ordered AlSb₀.₅As₀.₅ (P4̄m2) by PBEsol → compression modulus 62 GPa
intermetallic AuCuSn₂ (P3̄m1) by PBEsol → orientation-averaged ρλ product 9.774 10⁻¹⁶ Ω m², (ρλ)_ab 8.987 10⁻¹⁶ Ω m², ρ × λ parallel to the c axis 11.85 10⁻¹⁶ Ω m², ν_VRH 0.346, polycrystalline longitudinal elastic wave velocity v_l 3.645 km/s, polycrystalline transverse sound velocity 1.770 km/s
BAlNP (Pmm2) by r²SCAN → electronic density of states near the Fermi level (within about 0.2 eV) 0.162 states/eV per atom, average Fermi velocity 8.485 10⁵ m/s, intraband plasma frequency ω_p (isotropic average) 5.705 eV, orientation-averaged ρλ product 14.74 10⁻¹⁶ Ω m²
intermetallic PdAg₂Sn (Fm3̄m) by WC → electronic density of states near the Fermi level (within about 0.2 eV) 0.348 states/eV per atom, average Fermi velocity 9.325 10⁵ m/s
geikielite (MgTiO3) (R-3), at 2.5 GPa by PBEsol → volume change -1.396 %
intermetallic Hf₂CuAl (I4/mmm), keeping the Ti₂CuAl lattice by r²SCAN → electronic density of states near the Fermi level (within about 0.2 eV) 0.742 states/eV per atom, average Fermi velocity 5.083 10⁵ m/s, intraband plasma frequency ω_p (isotropic average) 6.301 eV, ħω_p,ab 6.952 eV, c-axis Drude plasma frequency 4.741 eV, orientation-averaged ρλ product 7.223 10⁻¹⁶ Ω m²
intermetallic NbWRhAl (P4mm) by PBEsol → atomic volume 15 Å³/atom
epsilon-zirconium dihydride, at a pressure of 4 GPa by PBEsol → volume change -2.705 %
palladium silver tin antimonide PdAgSnSb (P3m1) by PBEsol → D_calc 8.818 g cm⁻³, mean nearest-neighbor separation 2.735 Å, lattice parameter along the a axis 4.220 Å, c-axis length 5.552 Å, avg. NN distance at the Ag site (8 neighbors) 2.864 Å
LaHg2 (P6/mmm) by PET-OMAD-S (machine-learned potential) → minimum optical phonon frequency ω_min at the Γ point (imaginary modes negative) 44.37 cm⁻¹
titanium nitride by PBEsol → ν_VRH 0.222, polycrystalline longitudinal elastic wave velocity v_l 10.19 km/s, polycrystalline transverse sound velocity 6.090 km/s, Debye temperature Θ_D from the average sound velocity 954.1 K; vs experiment: Poisson's ratio 0.23 (298 K), longitudinal speed of sound 9.4 km/s (Brillouin scattering), transverse speed of sound 5.72 km/s (Brillouin scattering), Debye temperature 636 K (B1, calorimetric, computed per mole of metal atoms only, low-temperature specific heat)
B2 ScMg (Pm-3m) by PET-MAD-S 1.6 (machine-learned potential) → atomic volume 23 Å³/atom